{"formula": "CuIn8La2", "sg": "No. 123", "xc": "DFT (r2SCAN)", "average net Bader charge per La atom [e]": 1.23, "average net Bader charge per Cu atom [e]": -0.36, "average net Bader charge per In atom [e]": -0.26}
{"formula": "Br8MnSr3", "sg": "No. 21", "xc": "r2SCAN+U+rVV10", "average net Bader charge per Sr atom [e]": 1.59, "average net Bader charge per Mn atom [e]": 1.36, "average net Bader charge per Br atom [e]": -0.77}
{"formula": "Ba2InGaSe5", "sg": "Cmc21", "xc": "r2SCAN+rVV10", "average net Bader charge per Ba atom [e]": 1.45, "average net Bader charge per In atom [e]": 1.22, "average net Bader charge per Ga atom [e]": 1.06, "average net Bader charge per Se atom [e]": -1.04}
{"formula": "Al3CuZr2", "sg": "No. 194", "xc": "DFT (r2SCAN)", "average net Bader charge per Zr atom [e]": 1.02, "average net Bader charge per Cu atom [e]": -1.62, "average net Bader charge per Al atom [e]": -0.14}
{"formula": "Rh5SiSn", "sg": "No. 123", "xc": "DFT (r2SCAN)", "average net Bader charge per Rh atom [e]": -0.37, "average net Bader charge per Sn atom [e]": 0.90, "average net Bader charge per Si atom [e]": 0.95}
{"formula": "AlCu4Si3Y2", "sg": "No. 115", "xc": "DFT (r2SCAN)", "average net Bader charge per Y atom [e]": 1.71, "average net Bader charge per Cu atom [e]": -0.82, "average net Bader charge per Al atom [e]": 1.56, "average net Bader charge per Si atom [e]": -0.56}
{"formula": "Ni2RhRu", "sg": "No. 8", "xc": "DFT (r2SCAN)", "average net Bader charge per Ni atom [e]": 0.08, "average net Bader charge per Ru atom [e]": 0.03, "average net Bader charge per Rh atom [e]": -0.19}
{"formula": "HfKNaTe3", "sg": "No. 12", "xc": "r2SCAN+rVV10", "average net Bader charge per K atom [e]": 0.78, "average net Bader charge per Na atom [e]": 0.85, "average net Bader charge per Hf atom [e]": 1.91, "average net Bader charge per Te atom [e]": -1.18}
{"formula": "La2Zn5Ge3", "sg": "Ibam", "xc": "DFT (r2SCAN)", "average net Bader charge per La atom [e]": 1.50, "average net Bader charge per Zn atom [e]": -0.09, "average net Bader charge per Ge atom [e]": -0.86}
{"formula": "SrCuGe", "sg": "Imm2", "xc": "DFT (r2SCAN)", "average net Bader charge per Sr atom [e]": 1.33, "average net Bader charge per Cu atom [e]": -0.39, "average net Bader charge per Ge atom [e]": -0.94}
{"formula": "Er2Mg2Ru", "sg": "No. 139", "xc": "DFT (r2SCAN)", "average net Bader charge per Er atom [e]": 1.21, "average net Bader charge per Mg atom [e]": -0.18, "average net Bader charge per Ru atom [e]": -2.05}
{"formula": "Bi2NiY5", "sg": "No. 62", "xc": "r2SCAN+rVV10", "average net Bader charge per Y atom [e]": 1.35, "average net Bader charge per Ni atom [e]": -2.72, "average net Bader charge per Bi atom [e]": -2.01}
{"formula": "Na6RuF12", "sg": "P-1", "xc": "DFT (r2SCAN)", "average net Bader charge per Na atom [e]": 0.90, "average net Bader charge per Ru atom [e]": 2.54, "average net Bader charge per F atom [e]": -0.66}
{"formula": "SrMnGe", "sg": "P4/nmm", "xc": "DFT (r2SCAN)", "average net Bader charge per Sr atom [e]": 1.31, "average net Bader charge per Mn atom [e]": 0.46, "average net Bader charge per Ge atom [e]": -1.77}
{"formula": "Ti2NbC", "sg": "C2/m", "xc": "DFT (r2SCAN)", "average net Bader charge per Ti atom [e]": 1.36, "average net Bader charge per Nb atom [e]": -0.68, "average net Bader charge per C atom [e]": -2.04}
{"formula": "zircon-type samarium vanadate", "xc": "DFT (r2SCAN)", "average net Bader charge per Sm atom [e]": 2.29, "average net Bader charge per V atom [e]": 2.27, "average net Bader charge per O atom [e]": -1.14}